Calculated properties

Compound & Symmetry & Case & Functional & Theoretical minimum vertical band gap [eV] \\
\hline
triclinic Cd$_2$Hg$_4$S$_3$Se$_3$ & P1, no. 1 & - & r²SCAN+rVV10 & 0.156 \\
rhombohedral ordered Ga$_{0.4}$Al$_{0.6}$P$_{0.4}$Sb$_{0.6}$ & R3m, no. 160 & under an applied pressure of 1.5 GPa & HSE06 & 1.058 \\